H4P3O2Cl7 in P1 by r2SCAN+rVV10 => computed smallest valence-to-conduction band separation at the same k-point 3.56 eV
ilmenite-type NiMnO₃, pair: Mn Ni by PET-OMATPES, in a cluster expansion on structures that the potential relaxed and DFT didn't (remark: not scaled to DFT) => ordering energy from an MLIP-based cluster expansion, scaled to DFT 62 meV per atom
Gd₁₅YO₂₀Se₄ in Pm, #6 by r²SCAN => largest atomic magnetic moment 6.85 μ_B, saturation magnetisation μ_0M_s 0.00 T, FM stabilisation energy against the most favourable competing order -5 meV per magnetic atom
Nb₄Co₁₇Be₈Si₁₁ in R3m, #160 by r²SCAN => formation enthalpy -0.47 eV atom⁻¹
Ba5Al5Sn in P-6m2 by r²SCAN => mass density 4.36 g/cm³, decomposition energy (negative if stable) -15 meV per atom, cohesion energy 3.30 eV atom⁻¹, DOS at E_F 0.32 per eV per atom
SiF₃ in C2/m, #12 by r2SCAN+D4 => formation enthalpy -3.12 eV atom⁻¹
MnFe2O2F4 in Pbcn by r2SCAN+U+rVV10 => maximal altermagnetic spin-splitting energy 0.04 eV, mean altermagnetic spin-splitting energy ⟨ΔE⟩ 0.002 eV, energy of the lowest non-altermagnetic order relative to the lowest altermagnetic order 13.4 meV per magnetic atom
WMn2FeP4 in Cc by r²SCAN => cell volume per atom 13.4 Å3/atom